DFT results

* Ba2Pd6SiAs (R-3m), neutral Si-on-Pd antisite, 30-atom cell: r2SCAN meta-GGA density of states within about 0.4 eV of the Fermi energy 0.338 states/eV per atom
* Ag2In3 (100) (C2/m), 9.0 Å thick film: HSE06 hybrid DFT calculated band-gap energy 0.00 eV
* CaHgO2 (11-20) (P6_3/mmc), 5.3 Å thick film: DFT-LDA (remark: doubtful: it includes the strain energy of another functional's geometry) surface energy 0.79 J m⁻²
* NiAg2Cu5 (Pmmm), neutral C interstitial, 32-atom supercell, referenced to the pure elements: DFT (PBEsol) ΔEf 1.38 eV
* MgCdZnS3 (Imm2): LDA+U mh* (harmonic average over directions) 0.463 m₀
* Cu2HgSnTe4 (I-42m), Zn substituting for Hg, 1 in 4: B3LYP calculated width of the largest electronic gap close to EF 0.607 eV, calculated energy separation between the highest filled and lowest empty states 0.607 eV
* Fe5AgGe2 (Pn-3m), far configuration: DFT (PBEsol) density of states within about 0.4 eV of the Fermi energy 0.755 states/eV per atom, spin polarization near the Fermi level -30.36 %, net spin magnetic moment per cell 21.07 Bohr magnetons, largest on-site spin moment 2.585 Bohr magnetons
* Zr2VPdN (P4/mmm), C-for-N substitution, 1/6 substitution: r2SCAN meta-GGA (remark: doubtful: the cells may be in different spin or electronic states, so their differences needn't come from the stated change) substitutional energy 1.07 eV
* Ta4IrC2 (P21/m), neutral Ta vacancy (3-fold site), 28-atom cell: TM density of states within about 0.4 eV of the Fermi energy 0.485 states/eV per atom
* Co2PdNi2, thin (10-11)-oriented layer, around 9 Å in thickness, indices relative to the ordered structure's axes, outermost Pd exchanged for Cu: AM05 net spin moment 0.97 μB/atom
* Cs3Au2I (P4/mmm), Zn-for-Au substitution, Zn doping level: 12.5%: r2SCAN meta-GGA (remark: doubtful) calculated width of the largest electronic gap close to EF 1.603 eV
* V2MnBr6 (C2/m): SOGGA (remark: not the ground state; doubtful: the gap is so narrow that the bands may be inverted) CBM effective mass 1.71 m₀
* Ba3Cu4P4 (P-3m1): HSE06 hybrid DFT density of states within about 0.4 eV of the Fermi energy 0.327 states/eV per atom
* NaAgTeI6 (R3): PET-OMat-S+D3(BJ) (machine-learned potential) volume 35.8 Å³/atom
* Ba2LaNbO6 (C2/m), Ir-for-Nb substitution, 1/4 substitution: HSE06 hybrid DFT a-axis length 10.46 Å, unit-cell edge length b 6.072 Å, lattice constant c 6.133 Å, doped-site bond distance d_avg, averaged over the 6 nearest neighbours 1.968 Å, ΔV_atom/V_atom -0.673 %
* In5AlAs6 (P-1), neutral Al interstitial, 36-atom cell, from the pure elements: DFT (PBEsol) ΔEf -0.28 eV